At the r2SCAN level, an O–vacancy defect pair ($\mathrm{O_{N}}$–$\mathrm{V_{N}}$) in β-silicon nitride [#176] (remark: O_N–v_N(-2) has rearranged away from the named sites; the host may rearrange around O_N(-1)) shows an E$_{b}$ (($\mathrm{O_{N}}$–$\mathrm{V_{N}}$)$^{-2}$ formed from $\mathrm{O_{N}}^{-1}$ + $\mathrm{V_{N}}^{-1}$, > 0 is attractive) of 1.13 eV.
At the r2SCAN level, a (001)-oriented FeB-type YCu surface (YCu-terminated, with YCu beneath) shows an electron work function of 3.1 eV.
According to r2SCAN+U, the (01-1) surface of Mn3Fe4V6O24 [P-1] (ending in O over half a plane of Mn2O2 and VO2, from the bulk band edges) has an EA of 5.2 eV.
According to r2SCAN with HSE06 band edges, Cl incorporated on the O sublattice ($\mathrm{Cl_{O}}$) in La$_{4}$Zr$_{3}$O$_{12}$ [#1] (1a site at (0.66, 0.49, 0.18)) has a charge-state transition level (+1/0) referenced to the VBM of 4.27 eV, a charge-state transition level (+1/0) under the CBM of 1.20 eV, a charge-state transition level (0/-1) referenced to the VBM of 4.73 eV and a charge-state transition level (0/-1) under the CBM of 0.75 eV.
At the r2SCAN level, a dilute Ga impurity in WGe$_{2}$ (tungsten digermanide) [#139] (remark: it replaces Ge) shows an E$_{sol}$ at the solubility limit of -0.25 eV and a solute-induced volume change of -0.1 Å³ per solute atom.
According to r2SCAN, a dilute As solute in LaRh2Ge2 [I4/mmm] (remark: it replaces Ge; with a chemical potential of -1.11 eV for the replaced atom) has an enthalpy of dissolution of the solute from its elemental form of -1.23 eV.
According to r2SCAN+rVV10, the (210) surface of rock-salt NaBr [Fm-3m] (ending in NaBr over NaBr, from the bulk band edges) has a valence band maximum below the vacuum level of 6.6 eV.
According to r2SCAN, a (20$\bar{1}$)-oriented Sc$_{2}$WMn$_{3}$ surface [#12] (terminated by 3 Mn, with Sc beneath) has an electron work function of 4.2 eV.
At the HSE06 level, Al incorporated on the Ti sublattice ($\mathrm{Al_{Ti}}$) in tetragonal strontium titanate [#140] (remark: sensitive to the host's soft mode; the perfect host can distort, which the reference lacks) shows a metastable charge-state transition level (+1/0) referenced to the VBM of 0.36 eV, a metastable charge-state transition level (+1/0) under the CBM of 3.03 eV, a metastable charge-state transition level (0/-1) referenced to the VBM of 0.34 eV and a metastable charge-state transition level (0/-1) under the CBM of 3.05 eV.
According to r2SCAN, a (031)-oriented Cu$_{2}$AlS$_{3}$ surface [#44] (terminated by a half-occupied layer of S, with Cu$_{2}$Al beneath) has an electron work function of 5.1 eV.
At the HSE06 level, the (001) surface of CrOBr [Pmmn] (ending in Br over Cr, from the bulk band edges) shows an EA of 4.2 eV.
At the r2SCAN level, a (100)-oriented V$_{3}$Sn surface [#223] (terminated by a half-occupied layer of V, with V$_{2}$Sn beneath) shows an electron work function of 4.0 eV.